DFT results

Compound & Symmetry & Case & Method & Result \\
\hline
orthorhombic strontium orthoplumbate & Pbam, No. 55 & (010) face, top layer O, then Pb, from the bulk band edges & DFT-HSE06 & ionization potential 7.10 eV \\
tetragonal barium tritelluride & P-421m, No. 113 & (110) face, top layer a half layer of Ba, then Te & r2SCAN+rVV10 & outer atoms move out from slab middle (Ba) -0.60 Å \\